Calculated properties

Within r2SCAN, an In atom (bonded to 5 O and 1 H; to 6 O without the defect; 1.99 Å from the defect) at an O vacancy holding two H (charge 0; as two H on metals; the missing O was bonded to 2 In, 1 Ga and 1 Zn; nearest metals Zn at 2.1 Å, Ga at 2.1 Å, In at 2.2 Å, In at 2.3 Å and In at 3.4 Å) in a-In–Ga–Zn–O with cation ratio In:Ga:Zn = 5:1:3 (remark: such values missed their lab check, which had only other elements; a learned potential made the glass; the sign means little, as η is near 1) is found to have a quadrupole coupling C_Q of ¹¹⁵In of 153 MHz and a field-gradient asymmetry η of 0.93.